Compound; Case; Theory; Remark; A_iso(¹¹⁵In) [MHz]; ¹¹⁵In hyperfine interaction along the principal axis of weakest coupling [MHz]; ¹¹⁵In hyperfine interaction along the principal axis of second-strongest coupling [MHz]; ¹¹⁵In HFCC (largest-magnitude principal component) [MHz]
a-InGaZnO4 (cooling rate 3 K/ps); "In atom (neighbours O at 2.07, 2.10, 2.18, 2.20 and 2.21 Å; nearest metal Zn at 2.98 Å; 4.49 Å from the defect) at an O vacancy (charge +1; the missing O was bonded to 1 In, 1 Ga and 2 Zn; nearest metals Ga at 1.8 Å, Zn at 1.9 Å, In at 2.5 Å, Zn at 2.8 Å and Ga at 3.6 Å)"; DFT-r2SCAN; "not checked against measurements; a learned potential made the glass; it may ionize in a larger cell; this method's Ga and In couplings were 30 to 70% too small in two measured radicals; the isotropic part lacks core polarization; this form is never the stable one in HSE06"; 167; 164; 165; 173